{"formula": "Ni2GaS3", "sg": "Cc, monoclinic", "case": "(010) face, 5.4 Å film", "xc": "DFT-PBEsol", "surface energy [J/m²]": 0.68}
{"formula": "MgZn3Se2Te2", "sg": "P3m1, trigonal", "case": "Fe dopant on a Zn site (next to 1 Se and 3 Te), 1 in 12", "xc": "DFT-PBEsol", "net spin moment of the cell [μB]": 4, "largest spin moment on one atom [μB]": 3.139}
{"formula": "YFe2BSi", "sg": "I4mm, tetragonal", "case": "neutral Fe vacancy, 25-atom cell, from the pure elements", "xc": "DFT-r2SCAN", "formation energy [eV]": 2.08}
{"formula": "In2Al3N5", "sg": "C2", "case": "(100) surface, 3.6 Å film", "xc": "DFT-HSE06", "surface energy [J/m²]": 2.19}